Simulation summary

1. first transition state in the aqueous cleavage of the Ge-Ge bond of Ge(SiH3)2(OH)-GeH3 (a cluster model of SiGe) by HF2⁻, 3 further explicit waters, etchant at 1 mol/L, direct path with no adduct; at this point: Ge-F forms and Ge-Ge breaks: B3LYP-D4/C-PCM length of the Ge–Ge bond to the leaving group 3.470 angstrom, imaginary-mode frequency ν<sub>i</sub> (magnitude) 93 1/cm, internuclear distance of the nascent Ge–F bond 1.859 angstrom, angle of the bond being formed to the leaving-group bond 164 °
2. third transition state in the aqueous cleavage of the Ge-Ge bond of GeH2(OH)-GeH3 (a cluster model of germanium) by HF, 3 further explicit waters, etchant at 1 mol/L, associative path; at this point: 2 H transfers: B3LYP-D4/C-PCM length of the Ge–Ge bond to the leaving group 5.504 angstrom, imaginary-mode frequency ν<sub>i</sub> (magnitude) 479 1/cm
3. first transition state in the aqueous cleavage of the Ge-Ge bond of Ge(GeH3)(OH)2-GeH3 (a cluster model of germanium) by F⁻, 3 further explicit waters, etchant at 1 mol/L, direct path with no adduct; at this point: Ge-F forms and Ge-Ge breaks: B3LYP-D4/C-PCM length of the Ge–Ge bond to the leaving group 3.552 angstrom, imaginary-mode frequency ν<sub>i</sub> (magnitude) 44 1/cm, internuclear distance of the nascent Ge–F bond 1.828 angstrom, angle of the bond being formed to the leaving-group bond 166 °
4. the second transition state in the aqueous oxidation of the Ge-Ge bond of Ge(GeH3)(OH)2-GeH3 (a cluster model of germanium) by HOCl, 3 further explicit waters, etchant at 1 mol/L, multistep oxidation; at this point: Ge-O forms, Ge-Ge breaks and O-Cl breaks: B3LYP-D4/C-PCM length of the Ge–Ge bond to the leaving group 2.594 angstrom, imaginary-mode frequency ν<sub>i</sub> (magnitude) 414 1/cm
5. first transition state in the aqueous cleavage of the Ge-Ge bond of GeH(OH)2-GeH3 (a cluster model of germanium) by water, 3 further explicit waters, in pure water, direct path with no adduct; at this point: Ge-O forms, Ge-Ge breaks and H transfer: B3LYP-D4/C-PCM length of the Ge–Ge bond to the leaving group 3.370 angstrom, imaginary-mode frequency ν<sub>i</sub> (magnitude) 112 1/cm, internuclear distance of the nascent Ge–O bond 1.823 angstrom, angle of the bond being formed to the leaving-group bond 171 °
6. the intermediate in the aqueous cleavage of the Ge-Ge bond of Ge(GeH3)3-GeH3 (a cluster model of germanium) by HF2⁻, 3 further explicit waters, etchant at 1 mol/L, direct path with no adduct; at this point: with the bond broken and a new group on the center: B3LYP-D4/C-PCM length of the Ge–Ge bond to the leaving group 3.627 angstrom, Ge–F bond distance (new bond) 1.929 angstrom, new bond–leaving group bond angle 167 °
7. the first transition state in the aqueous cleavage of the Ge-Ge bond of Ge(GeH3)2(OH)-GeH3 (a cluster model of germanium) by HF, 3 further explicit waters, etchant at 1 mol/L, direct path with no adduct; at this point: Ge-F forms, Ge-Ge breaks and 2 H transfers: B3LYP-D4/C-PCM length of the Ge–Ge bond to the leaving group 3.749 angstrom, imaginary-mode frequency ν<sub>i</sub> (magnitude) 44 1/cm, internuclear distance of the nascent Ge–F bond 1.835 angstrom, angle of the bond being formed to the leaving-group bond 154 °
8. transition state in the aqueous oxidation of the Ge-Ge bond of GeH(GeH3)2-GeH3 (a cluster model of germanium) by H2O2, 3 further explicit waters, etchant at 1 mol/L, one-step oxidation; at this point: 2 Ge-O bonds form, Ge-Ge breaks, O-O breaks and 4 H transfers: B3LYP-D4/C-PCM length of the Ge–Ge bond to the leaving group 2.630 angstrom, imaginary-mode frequency ν<sub>i</sub> (magnitude) 533 1/cm, internuclear distance of the nascent Ge–O bond 2.378 angstrom, angle of the bond being formed to the leaving-group bond 55 °
9. GeF<sub>3</sub>-GeH<sub>3</sub> dissolved in water, before any attack on the bond shown by the dash: B3LYP-D4/C-PCM length of the Ge–Ge bond to the leaving group 2.462 angstrom
10. first intermediate in the aqueous cleavage of the Ge-Ge bond of Ge(GeH3)(OH)2-GeH3 (a cluster model of germanium) by NH2O⁻, 3 further explicit waters, etchant at 1 mol/L, associative path; at this point: adduct: B3LYP-D4/C-PCM length of the Ge–Ge bond to the leaving group 2.445 angstrom
11. the intermediate in the aqueous oxidation of the Ge-Ge bond of Ge(OH)3-GeH3 (a cluster model of germanium) by peracetic acid, 3 further explicit waters, etchant at 1 mol/L, multistep oxidation; at this point: adduct: B3LYP-D4/C-PCM length of the Ge–Ge bond to the leaving group 2.447 angstrom
12. second transition state in the aqueous oxidation of the Ge-Ge bond of Ge(GeH3)(SiH3)(OH)-GeH3 (a cluster model of SiGe) by H2O2, 3 further explicit waters, etchant at 1 mol/L, multistep oxidation; at this point: Ge-O forms, Ge-Ge breaks, O-O breaks and H transfer: B3LYP-D4/C-PCM length of the Ge–Ge bond to the leaving group 2.621 angstrom, imaginary-mode frequency ν<sub>i</sub> (magnitude) 367 1/cm
13. third transition state in the aqueous cleavage of the Ge-Ge bond of Ge(OH)3-GeH3 (a cluster model of germanium) by OH⁻, 3 further explicit waters, etchant at 1 mol/L, associative path; at this point: H transfer: B3LYP-D4/C-PCM length of the Ge–Ge bond to the leaving group 4.165 angstrom, imaginary-mode frequency ν<sub>i</sub> (magnitude) 1382 1/cm
14. intermediate in the aqueous cleavage of the Ge-Ge bond of GeH2(GeH3)-GeH3 (a cluster model of germanium) by water (helped by H3PO4), 3 further explicit waters, etchant at 1 mol/L, direct path with no adduct; at this point: with the bond broken and a new group on the center: B3LYP-D4/C-PCM length of the Ge–Ge bond to the leaving group 4.316 angstrom, Ge–O bond distance (new bond) 1.908 angstrom, new bond–leaving group bond angle 42 °
15. GeH(GeH<sub>3</sub>)(SiH<sub>3</sub>)-GeH<sub>3</sub> dissolved in water, before any attack on the bond shown by the dash: B3LYP-D4/C-PCM length of the Ge–Ge bond to the leaving group 2.439 angstrom
16. second transition state in the aqueous cleavage of the Ge-Ge bond of GeHF2-GeH3 (a cluster model of germanium) by HF2⁻, 3 further explicit waters, etchant at 1 mol/L, associative path; at this point: Ge-F forms and 2 H transfers: B3LYP-D4/C-PCM length of the Ge–Ge bond to the leaving group 2.441 angstrom, imaginary-mode frequency ν<sub>i</sub> (magnitude) 484 1/cm, internuclear distance of the nascent Ge–F bond 2.078 angstrom, angle of the bond being formed to the leaving-group bond 88 °